Calculated properties

## CH3CH2C(O)CHCCHC* + O* → CH3CH2C(O)CHCCC* + OH* step on the (211) surface of Ir
optB88-vdW//rev-vdW-DF2 results
remark: the same calculation in rev-vdW-DF2 missed its lab check
E_act vs. separately adsorbed reactants: 2.15 eV

## In-Zn-O in the amorphous phase (In:Zn at. ratio 1:3), O atom (neighbours Zn at 1.94 Å (which has 5 O), Zn at 1.99 Å (4 O), Zn at 2.00 Å (4 O), Zn at 2.01 Å (4 O)), quenched structure 3, no defects, broadening of 1 eV, energy axis shifted so the ZnO peak matches experiment
r²SCAN with half a core hole results
remark: not checked against measurements; a learned potential made the glass
O K-edge absorption cross section at the 1st of 2 peaks: 1.39 Mb
O K-edge XANES peak height (absolute cross section, 2nd of 2 peaks): 0.54 Mb

## amorphous InGaZnO4 with 6.9 OH groups/nm², surface Ga atom (bonded to 3 O, and to O of the adsorbate; 1.0 Å below the adsorbate-free surface's top heavy atom) beside adsorbed atomic O, surface coverage 0.86 nm⁻²
HSE06 ΔSCF on r²SCAN+rVV10 geometries results
remark: its lab check passed, but had no case like this; one small patch, and a learned potential made the glass; the surface is metastable, as it has a lower form; its calibration, in a metal, may not carry over; a bond of the surface opens
Ga 2p3/2 XPS binding energy referred to the vacuum level of the surface before adsorption and calibrated to a single measured peak: 1122.29 eV

## the reaction AlCl3F* → AlCl3* + F* on Al/Ir-terminated IrAl(110)
RPBE//rev-vdW-DF2 results
remark: this method puts whole depositions too far uphill
Δ_rE for separately adsorbed species: 0.20 eV

## amorphous multicomponent oxide with In, Ga and Zn cations in a mole ratio of 1:2:1, In atom (bonded to 6 O; 2.91 Å from the defect) at interstitial H (charge +1; as a hydroxyl; nearest metals In at 2.7 Å, Ga at 2.9 Å, In at 2.9 Å, Ga at 3.2 Å and Ga at 3.3 Å)
r²SCAN results
remark: not checked against measurements; a learned potential made the glass; includes a lasting rearrangement of the glass; without the cell's charged background, about 0.2 eV higher per unit of positive charge; with the core hole its sign may differ
initial-state In 1s core-level binding energy shift relative to the In average in the defect-free film: -0.47 eV
initial-state In 1s core-level binding energy shift relative to the same atom in the defect-free structure: 0.27 eV

## Cu/Si(100)-p(2×2) (single adatom, clean surface with buckled dimers)
rev-vdW-DF2 results
remark: the same calculation in r2SCAN+rVV10 missed its lab check on metal adatoms; the adatom is metastable, as it's lower once it enters or rearranges the surface
atomic adsorption energy with respect to the isolated atom (negative means binding): -2.877 eV

## Ga-Zn-O in the amorphous phase (Ga:Zn at. ratio 1:2), Zn atom (bonded to 4 O at 1.98 to 2.22 Å), quenched structure 1, no defects
r²SCAN with semicore states results
remark: such values missed their lab check; a learned potential made the glass
⁶⁷Zn quadrupole coupling C_Q (eQV_zz/h): 32.8 MHz

## an adlayer of atomic O on Si-terminated HfSi(210) (axes b < c < a), 1.07 nm² cell
RPBE//rev-vdW-DF2 results
remark: not checked against measurements
E_form per adsorbate (mean, 0.9 nm⁻², O2(g) reference): -3.65 eV
E_form per adsorbate (mean, 3.7 nm⁻², O2(g) reference): -3.59 eV
E_form per adsorbate (mean, 5.6 nm⁻², O2(g) reference): -3.56 eV
E_form per adsorbate (mean, 7.5 nm⁻², O2(g) reference): -3.56 eV
E_form per adsorbate (mean, 9.4 nm⁻², O2(g) reference): -3.54 eV
E_form per adsorbate (mean, 11.2 nm⁻², O2(g) reference): -3.50 eV